Computed values

Crystal  Symmetry  Functional  E_form [eV atom⁻¹]
Cu₃AgLa₂  Pmm2, #25  DFT (PBEsol)  -0.18